Simulation summary

Task: estimate the PET-OMat-S (machine-learned potential) result for Li_{Nb}⁰ in rhombohedral NbTaLi₂O₆ (space group R3) (40-atom cell, from the pure elements).
Answer: energy of formation 11.2 eV

Task: estimate the MACE-MPA-0 (machine-learned potential) result for V_{O}⁰ (site 4 of 5) in monoclinic ordered Cd₀.₂Zn₀.₈O (space group Cm) (30-atom cell, from the pure elements).
Answer: energy of formation 4.3 eV

Q: What does PBE give for a neutral H interstitial in Ca2ZnN2 (space group I4/mmm) (25-atom cell, from the pure elements) (remark: doubtful: it includes the strain energy of another functional's geometry)?
A: The energy of formation is 0.3 eV.

Task: estimate the PET-OMat-S (machine-learned potential) result for V_{P}⁰ (9-fold site) in trigonal RuMoP (space group P31m) (27-atom cell, from the pure elements).
Answer: energy of formation 3.9 eV